{"compound": "O on S's site in free-standing monolayer PdS2 (pentagonal)", "method": "HSE06", "most stable charge state for EF at midgap [e]": 0.00, "unique stable charge state [e]": 0.00}
{"compound": "gas-phase reaction Te(OEt)2 → Te(OEt) + OEt", "method": "ωB97M-V//PBE0-D3(BJ)", "remark": "not checked against measurements", "DH_298 (bond dissociation enthalpy) [kJ/mol]": 229.5, "ΔG_rxn at 298 K and 1 bar [kJ/mol]": 170, "ΔG_rxn at 500 K and 1 bar [kJ/mol]": 127, "ΔG_rxn at 700 K and 1 bar [kJ/mol]": 85}
{"compound": "Ga2 Sr1", "space_group": "P6/mmm", "system": "r2SCAN structure", "method": "LAK + Boltzmann transport with a constant relaxation time", "remark": "the same calculation in r2SCAN missed its lab check on Hall coefficients for a constant mean free path; the mean Hall coefficient's sign depends on the scattering that is assumed; so anisotropic that a polycrystal's value can lie far from the mean", "low-field ordinary Hall constant at 295 K for a field applied along the a direction (positive if hole-like) [×10⁻¹⁰ m³/C]": -4.62, "ordinary part of the weak-field Hall coefficient at 295 K for H//c (RH < 0 if electron-like) [×10⁻¹⁰ m³/C]": 16.9, "direction-averaged ordinary low-field Hall coefficient RH at 295 K (negative for electrons) [×10⁻¹⁰ m³/C]": 2.56}
{"compound": "rutile-type TiO₂ with 2 substitutional Al on the Ti sublattice and 1 vacancy on the O sublattice per 8-formula-unit cell", "system": "lowest arrangement found, (100) film at 0% biaxial strain, space group Cm, the ideal rutile cell's axes", "method": "LDA", "remark": "the same calculation in PBEsol on the r2SCAN+rVV10 structure missed its lab check", "high-frequency dielectric constant along a": 5.63, "ion-clamped dielectric constant along b": 5.64, "high-frequency relative permittivity parallel to the c axis": 6.55}
{"compound": "quartz (SiO₂)", "space_group": "P3₂21", "system": "tin–hydrogen defect pair (Sn(Si)–Hᵢ), charge 0, spin 1/2, about C1 symmetry, nucleus: O with 1 Si at 1.60 Å and 1 Sn at 2.01 Å, 2.01 Å from the atom with the most spin", "method": "PBEsol on HSE06 geometries", "¹⁷O isotropic hyperfine coupling constant [MHz]": -68.5, "b(¹⁷O) in A∥ = a + 2b [MHz]": -21.9, "eQV_zz/h at the ¹⁷O nucleus [MHz]": -4.08, "local spin population from Voronoi analysis [electrons]": 0.137}
{"compound": "single gas-phase pair of neutral Cd and Lu atoms", "system": "lowest electronic state found, relative to the separate atoms", "method": "scalar-relativistic PBE0", "remark": "not checked against measurements", "interatomic potential energy U(r) at r = 2.6 Å [eV]": 0.205, "interatomic potential energy U(r) at r = 2.8 Å [eV]": -0.169}
{"compound": "one S atom filling a monovacancy 2.3 Å beneath the Pt(111) surface", "system": "S relaxes off the site", "method": "r2SCAN+rVV10 on rescaled rev-vdW-DF2 geometries", "remark": "the same calculation in rev-vdW-DF2 missed its lab check on pure metals", "substitutional formation energy E_f (μ_S from gaseous H₂S minus H₂, μ_Pt from bulk solid Pt) [eV]": 0.52, "E_seg (vs. equivalent site 4.6 Å deep, negative when this site is preferred) [eV]": -0.43}
{"compound": "F/NH-terminated β-Si₃N₄(0001) (6.0 F/nm², 6.0 NH/nm²)", "system": "ligand transfer F* + SiCl4 → Cl* + SiFCl3, which hands Cl to a top Si atom (originally bonded to 3 N and 1 F), 1.50 nm² cell", "method": "RPBE//r2SCAN+rVV10", "remark": "not checked against measurements", "energy of adsorption before the reaction step (negative if bound) [eV]": 0.24, "reaction energy at infinite separation of both reactants and products [eV]": 0.24, "energy of reaction from the isolated reactants to the adsorbed products, without desorption [eV]": 0.59, "desorption energy (E_des) of the gas-phase product [eV]": -0.35}
{"compound": "the gas-phase ligand exchange CuCl + Zn(C2H5)2 → Cu(C2H5) + Zn(C2H5)Cl", "method": "r2SCAN-D4//ωB97X-D3(BJ)", "remark": "not checked against measurements", "ΔH of reaction at 298 K [kJ/mol]": -38.6}
{"compound": "tetragonal P42/nmc Hf₀.₅Zr₀.₅O₂ with Ga substituting 6.25% of the cation sites and F substituting 3.12% of the anion sites", "system": "stress-free, one quasi-random Hf15Zr15Ga2O62F2 cell", "method": "r2SCAN+rVV10", "remark": "the tetragonal cell is distorted, and is tetragonal only on average", "effective coordination number around Ga": 4.4, "mean bond length around Ga [angstrom]": 1.895, "effective coordination number around Hf": 6.4, "mean bond length around Hf [angstrom]": 2.123, "effective coordination number around Zr": 6.6, "mean bond length around Zr [angstrom]": 2.144}
{"compound": "gas-phase dissociative ionization e⁻ + Ni(EtCp)F → NiF + EtCp⁺ + 2 e⁻", "method": "r2SCAN-D4//ωB97X-D3(BJ)", "remark": "not checked against measurements; an electronic state is unsure; a ground state's spin is unsure", "Eth (thermochemical, 0 K) [eV]": 11.61}
{"compound": "Ni1 Si2", "system": "close-packed A-step edge (square microfacet) on the (111) face, fluorite structure, unreconstructed, terrace ending in a whole Si-Ni-Si layer, one layer high, from the vicinal (113) surface with terraces 5.5 Å wide, lowest-energy edge termination in PBEsol at midway chemical potentials, whose least coordinated atom is Si with 5 neighbours, stoichiometric, for the Si atom with 8 neighbours within 2.80 Å", "method": "PBEsol", "displacement Δz from the ideal bulk site along the outward normal of the vicinal surface [angstrom]": 0.12, "mean signed deviation of bond lengths from their bulk values [%]": 1.6}
{"compound": "dissociative attachment of a free electron to BH₂(CF₃) (gas phase, products BH(CF₃)⁻ and H)", "method": "r2SCAN-D4//ωB97X-D3(BJ)", "remark": "not checked against measurements; a ground state's spin is unsure", "Eth (thermochemical, 0 K) [eV]": 2.94}
{"compound": "gaseous NiH(OH)Cl2", "method": "ωB97M-V//ωB97X-D3(BJ)", "remark": "spin-contaminated; a species has a lower, rearranged form", "ground-state spin degeneracy 2S+1": 1}
{"compound": "freestanding ZrO₂ membrane with (110) faces and 8 cation layers, derived from the polar oIII polymorph (Pca2_1)", "system": "polar axis c, with 1 HCl taken up on each face per 37 Å² cell", "method": "PBEsol on r2SCAN+rVV10 geometries", "remark": "not checked against measurements; sensitive to the arrangement of H", "vacuum-level difference ΔE_vac between the two sides (absolute value) [eV]": 0.00}
{"compound": "Dy-doped m-Hf₀.₅Zr₀.₅O₂ (P21/c), 6.25 cat% Dy, with 1.56% compensating O vacancies", "system": "stress-free, one quasi-random Hf15Zr15Dy2O63 cell", "method": "PBEsol", "remark": "not checked against measurements", "energy referenced to the polar Pca21 structure [meV per formula unit]": -45.6}